First-principles data

Formula	Space group	System	Method	Remark	¹³C isotropic hyperfine parameter a_iso [MHz]	Anisotropic ¹³C HFC A_aniso (A∥ = A_iso + 2A_aniso) [MHz]
4H-silicon carbide	P6_3mc, No. 186	beryllium dopant on a silicon site (Be_Si), 4H polytype, charge -1, spin 1/2, on the hexagonal site of Si, about Cs symmetry, nucleus: C with 4 Si at 1.88 to 1.90 Å, 2.95 Å from the atom with the most spin	r2SCAN on HSE06 geometries	in a test radical the isotropic part was over 25% off the all-electron value	13.5	4.53